{"compound": "CuAu-I ordered In0.5Ga0.5As", "system": "(Sn_{In}–Zn_{Ga}) defect complex, In and Ga in alternate (001) planes (the real alloy is mostly random), charge 0, atom: Sn with 4 As at 2.60 to 2.63 Å, part of the defect", "method": "PBEsol ΔSCF on r2SCAN geometries", "remark": "such values missed their lab check, which had only other elements; one k-point can split like atoms by about 0.3 eV", "Sn 3d XPS chemical shift vs. Sn on the In site (q = +1) [eV]": -0.24}